Crystal, Symmetry, Case, Theory, Remark, Result
chalcopyrite ZnSnAs2, -, "substitutional Se impurity at the As site, on 1 of 16 sublattice sites", DFT-LDA, -, calculated ε(lowest unoccupied) − ε(highest occupied) 0.000 eV
rhombohedral Ba2AuCu intermetallic, "R3m, rhombohedral", -, SevenNet-0 (machine-learned potential), -, elastic stiffness constant C44 9.01 GPa; isotropic Poisson ratio (VRH) 0.351; isotropic aggregate VP 2.614 km/s; aggregate shear-wave velocity VS 1.253 km/s; elastic-constant Debye temperature TD 122.6 K
orthorhombic strontium zinc silicide Sr4Zn3Si, "Pmm2, orthorhombic", -, BEEF-vdW, -, "near-Fermi-level density of states (DOS, window half-width ≈ 0.4 eV) 0.763 states/eV per atom"
tetragonal palladium nickel phosphide PdNiP, "P4/nmm, tetragonal", -, DFT (PBEsol), -, volume per atom 12.5 Å³ per atom
Ta4AlSi, I422, -, MACE-MPA-0 (machine-learned potential), -, Hill shear modulus 91.05 GPa; VRH-averaged elastic modulus E 240.4 GPa; elastic stiffness constant C11 330.2 GPa; elastic stiffness constant C12 193.1 GPa; elastic stiffness constant C13 163.7 GPa; elastic stiffness constant C33 311.6 GPa
tetragonal Ti4Ru5Ga intermetallic, "P4/mmm, tetragonal", "substitutional Si impurity at the Ga site, on 1 of 4 sublattice sites", PET-MAD-S 1.6 (machine-learned potential), -, substitution energy E_sub -0.40 eV
NaAgIn2Te4, I-42m, "(100) surface, 12.8 Å film", HSE06 hybrid DFT, -, calculated minimum direct energy gap 1.270 eV
orthorhombic ordered Hf0.5Ti0.5Se2, "Imma, orthorhombic", "(110) surface, film 12.9 angstroms in thickness", MACE-MPA-0 (machine-learned potential), -, surface energy σ 0.27 J/m²
monoclinic ordered Mg0.5Zn0.5Te0.125S0.125Se0.75, "Cm, monoclinic", -, WC, -, effective mass of electrons 0.14 m₀
monoclinic ordered HfSnS3.5Se0.5, "Pm, monoclinic", "substitutional Bi impurity at the Sn site (next to 4 S and 2 Se), on 1 of 4 sublattice sites", rVV10, doubtful, substitution energy E_sub 0.76 eV
tetragonal SrPt2ZnIn intermetallic, "I-4m2, tetragonal", "neutral Pt vacancy defect, 25-atom host supercell", r2SCAN meta-GGA, -, average outward breathing displacement of the defect's nearest neighbours -0.002 Å; maximum atomic displacement in the host lattice 0.224 Å
rhombohedral platinum telluride PtTe, "R-3m, rhombohedral", "substitutional Ta impurity at the Pt site, on 1 of 14 sublattice sites", r2SCAN meta-GGA, doubtful: it includes the strain energy of another functional's geometry, substitution energy E_sub 0.32 eV
CaAg2Zn2, I4/mmm, "neutral Ca vacancy, 25-atom cell", HSE06 hybrid DFT, -, "near-Fermi-level density of states (DOS, window half-width ≈ 0.4 eV) 0.362 states/eV per atom"
orthorhombic hafnium aluminum nitride Hf3AlN, "Cmcm, orthorhombic", -, rev-vdW-DF2, -, "near-Fermi-level density of states (DOS, window half-width ≈ 0.4 eV) 0.494 states/eV per atom"
tetragonal strontium palladium phosphide SrPd2P4, "I4/mmm, tetragonal", -, DFT (PBEsol), -, volume per atom 19.0 Å³ per atom
tetragonal La2ZrPd9 intermetallic, "P4/mmm, tetragonal", -, vdW-DF-cx, -, "near-Fermi-level density of states (DOS, window half-width ≈ 0.4 eV) 0.220 states/eV per atom"